Interstitial Fe in ferroelectric LiTaO3 (R3c) was studied in HSE06, where its shortest Fe–O separation, defect charge +6 equals 1.84 Å and its shortest Fe–O separation, defect charge 0 equals 2.07 Å.

Fe_Al in YAG (Y3Al5O12) (Ia-3d) (24d site, 4-fold O coordination, mean distance 1.77 Å) was studied in r²SCAN, where its shortest Fe–O separation, defect charge +3 equals 1.66 Å, its Δr(Fe) from the lattice site, q = +3 equals 0.00 Å, its shortest Fe–O separation, defect charge +2 equals 1.72 Å, its Δr(Fe) from the lattice site, q = +2 equals 0.00 Å, its shortest Fe–O separation, defect charge +1 equals 1.78 Å and its Δr(Fe) from the lattice site, q = +1 equals 0.01 Å.

Within HSE06, interstitial Fe in wurtzite BeO (P63mc) is found to have a shortest Fe–O separation, defect charge +1 of 1.91 Å, a shortest Fe–Be separation, defect charge -2 of 1.79 Å and a shortest Fe–O separation, defect charge -4 of 1.86 Å.

Within DD-RSH-CAM, Fe_i in ferroelectric LiNbO3 (R3c) (remark: the guest may have taken a host atom's site; this charge state isn't settled) is found to have a shortest Fe–O separation, defect charge +4 of 1.96 Å, a shortest Fe–O separation, defect charge +3 of 1.98 Å, a shortest Fe–O separation, defect charge +2 of 2.06 Å, a shortest Fe–O separation, defect charge +1 of 2.03 Å and a shortest Fe–O separation, defect charge 0 of 2.04 Å.